Computed values

According to r2SCAN meta-GGA, La2MnIr3Si4 in P-4m2 has a field gradient Vzz (Mn) of -0.67 ×10²¹ V/m² and a field gradient's asymmetry (Mn) of 0.63.
According to r2SCAN meta-GGA, Au2Zn3 in Fdd2 has a field gradient Vzz (Au) of -7.89 ×10²¹ V/m², a field gradient's asymmetry (Au) of 0.15, a quadrupole coupling size (Au) of 104 MHz and a highest NQR line (Au) of 52.4 MHz.